Simulation summary

PBEsol ΔSCF on r²SCAN+rVV10 geometries gives a surface Zr atom (bonded to 7 O and H; 1.2 Å below the adsorbate-free surface's top heavy atom) beside intact adsorbed SiH2(NEt2)2 on hydroxyl-covered monoclinic ZrO2(-111) with a bridging OH density of 4.5 × 10¹⁴ cm⁻² (0.75 nm⁻² coverage) (remark: its lab check passed, but had no case like this; its calibration, in a metal, may not carry over; a bond of the surface opens; less sure for a transition metal in a compound) an EB(Zr 3d5/2) (adsorbate-free surface E_vac = 0, calibrated to one experimental line) of 185.99 eV.